DFT results

Crystal	Space group	Method	Calculated minimum vertical gap between the valence and conduction bands [eV]
Rb3HS	P-1	r2SCAN+rVV10	3.16